Calculated properties

Q: What does r2SCAN give for the platinum antimonide Pt5Sb2 (C2/c, no. 15)?
A: The electronic density of states N(E_F) with SO coupling is 0.46 per eV per atom.

Q: What does r2SCAN give for Hf3FeNi12 intermetallic (P4/mmm, no. 123)?
A: The electronic density of states N(E_F) with SO coupling is 0.25 per eV per atom and the E_coh (SOC) is 5.22 eV/atom.